P substituting for Si in atomic layer 2 (site 4, coordinated by 1 Ni, 2 Ge and 2 Si) in sample 4 of an amorphous Ni0.50(Si,Ge)0.50 contact on Si0.5Ge0.5 by HSE06 + spin-orbit coupling → energy of segregation from the bulk -1.23 eV, shift in the Schottky barrier for electrons -0.171 eV
antimony replacing silicon at site 1 (surrounded by 1 Ge and 3 Si) in atomic layer 4 of sample 4 of an amorphous Ti0.33(Si,Ge)0.67 contact on Si0.5Ge0.5 by HSE06 + spin-orbit coupling → energy of segregation from the bulk -0.372 eV, shift in the Schottky barrier for electrons -0.685 eV